Crystal & Space group & Functional & Computed electronic band gap [eV] \\
\hline
Ir6NiGa5 & Immm & PBEsol+DMFT & 0.00 \\
monoclinic Ti2NiP & P2_1/m & r2SCAN+rVV10 & 0.00 \\